DFT results

According to MACE-MPA-0 (machine-learned potential), In2Al3NAs4 (Cm) has an arithmetic mean of the Voigt and Reuss shear moduli of 29.17 GPa, an E_VRH of 77.36 GPa, a Poisson's ratio (Hill) of 0.326, a Vickers hardness HV from an empirical formula of 4.404 GPa, a longitudinal wave velocity of the polycrystalline aggregate of 4.963 km/s and a polycrystalline shear wave velocity of 2.521 km/s.